Hg3S2Se [Cc, No. 9], n-type conduction by r2SCAN with spin–orbit coupling (remark: The undoped crystal's own electrons and holes change the coefficient by 10 μV/K or more up to 10¹⁸ per cm³ at 300 K, up to 10¹⁹ at 600 K and up to 10¹⁹ at 900 K, and the second set's often at heavier doping and lower temperature too. Those values hang on the overlap, and on giving electrons and holes the same relaxation time. r2SCAN can close a real gap) -> thermopower S with 1e+18 carriers/cm³ at 300 K -56 uV/K, thermopower S with 1e+19 carriers/cm³ at 300 K -52 uV/K
ZnPtIrO6 [P-31c], at 300 K by r²SCAN -> median mean free path of heat carriers 27 nm, median group velocity of heat-carrying phonons 2.4 km s⁻¹, median relaxation time of heat-carrying phonons 9.2 ps